At the DD-r2SCANH with spin-orbit coupling level, Al4As5InTeZn [Pmc21] shows an excess of the least direct gap over the band gap by DD-r2SCANH of 0.00 eV.